Simulation summary

Ag2ZrTeO6(20-25) surface (space group R-3, #148); DFT-r2SCAN; surface energy σ 1.14 J m-2
Bi15Sc16RuO48 (space group R3, #146); DFT-HSE06; computed band gap E_g 2.49 eV
Er2AsBr2 (space group P-3m1, #164); r2SCAN+D4 (remark: 4f moments left out); net spin moment 0.00 μ_B/atom
Ca4Fe9O17 (space group C2, #5); DFT-HSE06; computed direct band gap 0.83 eV; density 4.42 g/cc; ΔE vs. competing phases 9 meV/atom
B2 AuZn; DFT-r2SCAN; density 13.95 g/cc; ΔE vs. competing phases 9 meV/atom; cohesive energy of the solid 2.64 eV/atom; electronic DOS g(E_F) 0.23 per eV per atom
HfTeO5 (space group C2/c, #15); DFT-r2SCAN; energy of the self-trapped hole level above the valence band maximum 1.72 eV; E_ST (hole) 0.47 eV
Ag24Mg7CrF48 (space group P-1, #2); DFT-r2SCAN; computed band gap E_g 0.00 eV
chalcopyrite zinc silicon arsenide (space group I-42d, #122), neutral Zn vacancy (V(Zn)); r2SCAN+rVV10 with the RPA's correction; zinc vacancy energy E_vac with the random-phase approximation (RPA) correction 2.65 eV